Calculated properties

Within LAK on r²SCAN geometries, an In atom (bonded to 5 O at 2.05 to 2.22 Å) in amorphous InGaZnO4 quenched at 270 K/ps (defect-free quenched configuration #2) (remark: such values missed their lab check, which had only other elements; a learned potential made the glass; the sign means little, as η is near 1) is found to have a quadrupole coupling constant C_Q of ¹¹⁵In of 234 MHz.
Within LAK on r²SCAN geometries, an In atom (bonded to 5 O; 3.97 Å from the defect) at an O vacancy (charge +2; the missing O was bonded to 2 In and 2 Zn; nearest metals Zn at 2.2 Å, In at 2.4 Å, In at 2.5 Å, Zn at 2.7 Å and Ga at 3.4 Å) in a-InGaZnO (In:Ga:Zn = 3:1:1) (remark: such values missed their lab check, which had only other elements; a learned potential made the glass; the sign means little, as η is near 1) is found to have a quadrupole coupling constant C_Q of ¹¹⁵In of -147 MHz.